Computed values

Crystal, Symmetry, System, observed, Method, Result
PbSnO3, I4/m, -, -, DFT (r2SCAN), bulk modulus 47 GPa
SrPbO2, C2/c, -, -, "the study of doping limits (r2SCAN, against HSE06's band edges)", E_pin(p-type) − E_VBM -0.01 eV; n-type Fermi-level pinning position below the conduction band edge 0.66 eV
TiGe₂O₆, No. 15, -, -, r2SCAN+rVV10, rigidity modulus 54 GPa; Young's modulus 138 GPa
InAl3Sb4, P-43m, -, -, r2SCAN+rVV10, rigidity modulus 29 GPa; Young's modulus 74 GPa
CaNiVO(PO4)2, Pnma, interstitial Zn, -, r2SCAN+U, interstitial zinc binding energy -0.88 eV; insertion voltage V_ins (one Zn atom added) -0.44 V; ΔV_rel(Zn_i) 20.6 Å3; M_tot(host cell + one Zn atom) − M_tot(host cell) 0.00 μ_B
SrV3O8, C2/m, -, -, r2SCAN+U, volume 14.1 Å^3/atom
chalcopyrite SnCdAs₂, No. 122, -, formation enthalpy = -60.7 kJ/mol, r2SCAN+rVV10, enthalpy of formation -0.18 eV atom⁻¹
W5CoB18, P3m1, dilute Co solute, -, DFT (r2SCAN), solution energy E_sol of the solute 1.79 eV; dopant solution energy at the solubility limit 2.37 eV; change in supercell volume induced by a single dopant atom -1.5 Å3